Calculated properties

the gas-phase protolysis Rh(cod)Cp + N2H4 → Rh(NH2NH)(cod) + CpH, cod: 1,5-cyclooctadiene; PBE0-D3(BJ)//ωB97X-D3(BJ) (remark: the same calculation in ωB97M-V missed its lab check on activation energies; the saddle lies below the separated products); activation enthalpy at 298 K (from separated reactants, singlet path): 115.3 kJ/mol
antipolar Pbca ZrO₂ (211) slab in vacuum (3 cation layers), indexing cell: 10.1 × 5.3 × 5.1 Å, adsorbates: none; r²SCAN+rVV10 (remark: not checked against measurements); effective coordination number in cation layer 1 (counted from the surface, mean of both faces): 5.7; effective coordination number in cation layer 2 (counted from the surface, mean of both faces): 6.8
an O vacancy with added 2 H near the interface of amorphous SiO2 on amorphous InGaZnO4 (model 2), 1.8 Å into the amorphous SiO2 from interface 2; r²SCAN (remark: one site in one model; the passivant doesn't stay bonded at the defect; binding against interstitial H probably comes from the glass's unlike sites, not an attraction; its depth differs with its charge; not checked against measurements); binding energy (positive if bound) relative to 2 separate atoms of interstitial H 5.0 Å into the amorphous SiO2 (Fermi level at mid-gap of amorphous InGaZnO4): 0.46 eV
TiSi2 [Fddd], interstitial Cl, Cl takes a site of Si and pushes that atom out, under 1 bar of Cl2, if no compound forms; r²SCAN (remark: not checked against measurements); log10 of the solubility in Cl atoms per host atom (100 °C): -50.7; log10 of the solubility in Cl atoms per host atom (400 °C): -30.1; log10 of the solubility in Cl atoms per host atom (800 °C): -20.5
amorphous WO₃ with 4.1 OH/nm² (model of the native oxide on W), reaction MoCp2H2 → MoH(C5H5)2* + H* (MoCp2H2 = bis(cyclopentadienyl)dihydridomolybdenum), cell footprint 1.46 nm²; HSE06-D3(BJ)//r²SCAN+rVV10 (remark: r2SCAN+rVV10 missed its lab check on barriers; a higher saddle may lie on the way; an unconfirmed saddle; one patch of a glass that a learned potential made); activation barrier (from the adsorbed state): 1.43 eV; transition-state energy (relative to the separated reactants): 0.06 eV
W (110), bare, reaction [C2H6N]* + HfCpCl3 → Cl* + [C2H6N]Hf(C5H5)Cl2 (HfCpCl3 = trichloro(cyclopentadienyl)hafnium) at a full inhibitor layer of bis(dimethylamino)dimethylsilane (bound by SiMe2(NMe2)2 → SiC4H12N* + C2H6N*; 1.3 per nm²), at a gas pressure of 10 Pa, in a 1.48 nm² simulation cell; transition-state theory on optB88-vdW//r²SCAN+rVV10 (remark: not checked against measurements; a higher saddle may lie on the way; from a constrained structure, not a true saddle; the top may be a constrained point on the way into the layer; with estimated vibrations); log10 of the rate constant of the reaction from the adsorbed state in s⁻¹ (250 °C): -6.1
CH₃O adsorbed on Al-terminated θ-CuAl₂(001), 1.46 nm² of surface per periodic cell; RPBE//rev-vdW-DF2 (remark: not checked against measurements; the surface itself rearranges); mean formation energy per adsorbate (5.5 per nm², against CH4(g), H2O(g) and H2(g)): 0.33 eV; mean formation energy per adsorbate (8.2 per nm², against CH4(g), H2O(g) and H2(g)): 0.45 eV
SbCl₅ crystal, molecular crystal, space group C2221; r²SCAN-D4//rev-vdW-DF2 (remark: the same calculation in rev-vdW-DF2 missed its lab check on differences between like compounds; melting and decomposition are ignored); log10 of the vapor pressure in Pa (-50 °C): 0.9; log10 of the vapor pressure in Pa (0 °C): 3.1; log10 of the vapor pressure in Pa (25 °C): 3.9; log10 of the vapor pressure in Pa (50 °C): 4.6; sublimation temperature at a vapor pressure of 1 Torr: 248 K
near-interfacial V_O defect with one N atom added, a-HfO₂ on a-InGaZn₄O₇, 1.8 Å deep in a-InGaZn₄O₇, measured from interface 1; HISS (remark: one site in one model; the glass itself may hold the carrier; includes a wider rearrangement of the stack; the same calculation in HSE06 missed its lab check); transition level above valence band of amorphous InGaZn4O7 (+3/-1): 2.77 eV
Si, N interstitial defect complexed with substitutional Bi, charge +2, Cs symmetry, local vibrational mode: the 2nd highest of 3; r²SCAN; harmonic wavenumber: 848 cm-1; harmonic wavenumber (64-site cell, one k-point): 864 cm-1; harmonic wavenumber (¹⁵N in place of ¹⁴N at the defect's N): 826 cm-1
m-HfO₂ (100) slab in vacuum (P21/c, 4 cation layers), adsorbate-free; r²SCAN+rVV10 (remark: not checked against measurements); mean bond length in cation layer 1 (counted from the surface, mean of both faces): 2.073 Å; mean bond length in cation layer 2 (counted from the surface, mean of both faces): 2.121 Å
Si(OH)F₂-F + H₃O⁺(aq) (acid hydrolysis, Si–F cleavage), 3 additional explicit H₂O, etchant at 1 mol L⁻¹, associative reaction path; LC-ωPBE-D3(BJ)/SMD//B3LYP-D4 (remark: this method missed its lab check; the change with temperature is unreliable; probably too high, as the hydronium must stay beside the bond); log10 of the Eyring rate per bond in s⁻¹ (80 °C, 1 mol/L of etchant): -0.3; log10 of the Eyring rate per bond in s⁻¹ (160 °C, 1 mol/L of etchant): 0.2
Rh/InAs(110) (single adatom, bare surface); r²SCAN+rVV10; distance to the nearest As atom (at the easiest hop's saddle): 2.38 Å; height above the clean surface's outermost atom (at the easiest hop's saddle): -0.49 Å; Bader charge (at the easiest hop's saddle): -0.29 e; magnitude of its Hirshfeld spin moment (at the easiest hop's saddle): 0.62 μB
zinc-blende GeSi, Cr atom occupying a Ge lattice site; r²SCAN with HSE06 band edges (remark: less sure for a partly filled d or f shell; this method missed its lab check); transition level above valence band (0/-1): 0.77 eV; transition level below conduction band (0/-1): 0.32 eV
InGaZnO₄ with an amorphous structure, In atom (bonded to 5 O and 1 H; to 5 O without the defect; 2.06 Å from the defect) at an O vacancy holding two H (charge +2; as one H on metal and a hydroxyl; the missing O was bonded to 3 In; nearest metals In at 2.0 Å, In at 2.1 Å, In at 2.3 Å, Zn at 3.1 Å and In at 3.2 Å); r²SCAN (remark: such values missed their lab check, which had only other elements; a learned potential made the glass); quadrupole coupling C_Q of ¹¹⁵In: -176 MHz; field-gradient asymmetry η: 0.23
Ge (Fd-3m) doped with 1.85 at.% substitutional Bi (8.1×10²⁰ cm⁻³), neutral dopants arranged periodically, fixed undoped r2SCAN cell, without spin-orbit interaction, Ec evaluated at L; TASK on r²SCAN geometries (remark: not checked against measurements); number of free electrons per dopant: 1
gas-phase dissociative ionization e⁻ + SnCl2(thf) → SnCl(thf)⁺ + Cl + 2 e⁻, thf: tetrahydrofuran; B2GP-PLYP-D3(BJ)//ωB97X-D3(BJ) (remark: not checked against measurements); thermochemical threshold energy at 0 K: 9.93 eV
aqueous conversion of [WO2(C2O4)(OH)(H2O)]⁻ (distorted octahedral, singlet, ligand bound by 2 carboxyl O) to [WO2(C2O4)(OH)]⁻ (trigonal bipyramidal, singlet, ligand bound by 2 carboxyl O), balanced by liquid water; ligand, in any protonation state: oxalate; PBE0-D3(BJ)/SMD//B3LYP-D4 with no outer waters (remark: not checked against measurements); standard Gibbs energy change at 25 °C: 2.3 kJ/mol
amorphous SiO₂ with 4.1×10¹⁴ OH/cm², reaction O-H* + Hf(NMe2)4 → O-Hf(NMe2)3* + HNMe2 (Hf(NMe2)4 = tetrakis(dimethylamido)hafnium) at a full inhibitor layer of CF3COOH (bound by CF3COOH + OH* → C2O2F3* + H2O; 3.4 per nm²), cell footprint 1.45 nm²; r²SCAN+rVV10 (remark: not checked against measurements; from a constrained structure, not a true saddle; one patch of a glass that a learned potential made; the slab has a lower form); transition-state energy (relative to the separated reactants): -0.09 eV; activation barrier (from the adsorbed state): 0.57 eV
oxygen interstitial (O_i) in a-In-Ga-Zn-O with In:Ga:Zn = 10:1:1, at a site where it rests at charge 0 as a peroxide ion, with O bonded to In at 2.23 Å, In at 2.25 Å, and O bonded to Zn at 1.97 Å, In at 2.26 Å, In at 2.41 Å, Fermi level at the conduction band minimum, against ½O2; HISS (remark: a learned potential made the glass; not checked against measurements, and a related check on crystals missed; one site in one model); formation energy (charge 0): 0.83 eV; formation energy (charge -2): -0.72 eV
gas-phase reaction RuCl2(CO)3 → RuCl(CO)3 + Cl; rev-vdW-DF2//PBE0-D3(BJ) (remark: not checked against measurements); reaction enthalpy at 298 K: 327.5 kJ/mol
exchange reaction Ir(CH₂CHCH₂)(CO)₃(g) + AlH₃(g) → IrH(CO)₃(g) + AlH₂(CH₂CHCH₂)(g); r²SCAN-D4//ωB97X-D3(BJ) (remark: not checked against measurements); reaction enthalpy at 298 K: -16.6 kJ/mol
N–Ne pair (neutral atoms, isolated), energies in the center-of-mass system, collision at zero impact parameter, lowest state found; scalar-relativistic MP2 (remark: not checked against measurements); distance of closest approach (at 1 eV): 1.880 Å; distance of closest approach (at 3 eV): 1.593 Å; distance of closest approach (at 10 eV): 1.121 Å; distance of closest approach (at 30 eV): 0.840 Å; distance of closest approach (at 100 eV): 0.613 Å; distance of closest approach (at 300 eV): 0.4364 Å
bare Ru(0001), reaction Hf(MeCp)2Me(OMe) → C14H19HfO* + H* (by C-H scission; Hf(MeCp)2Me(OMe) = methoxo(methyl)bis(methylcyclopentadienyl)hafnium) at a full inhibitor layer of (dimethylamino)trimethylsilane (bound by SiMe3(NMe2) → SiC5H14N* + ½ H2; 1.9 per nm²), less one molecule per cell,, 1.57 nm² cell, gas at 10 Pa; transition-state theory on optB88-vdW//r²SCAN+rVV10 (remark: not checked against measurements; an unconfirmed saddle; other bonds change too; the inhibitors move aside, over an unknown barrier; with estimated vibrations); log10 of the rate constant of the reaction from the adsorbed state in s⁻¹ (250 °C): 11.9; log10 of the reverse rate constant in s⁻¹ (250 °C): 2.4; log10 of the reaction probability per collision (250 °C): 0.0